DFT results

1. Nb-Mn-Co-Al compound NbMnCoAl in F-43m, -1.5% biaxial strain parallel to (001): r²SCAN theoretical smallest direct gap 0.300 eV
2. hexagonal close-packed Re: PBEsol density of states within about 0.2 eV of the Fermi level 0.807 states/eV per atom
3. GeSiO4 in Cmmm, -1% biaxial strain parallel to (100): HSE06@PBE theoretical band gap 4.93 eV
4. Cd6SeSTe4 in P3, under uniaxial strain of -2.4% in the [1-100] direction: r²SCAN electron effective mass 0.10 m_e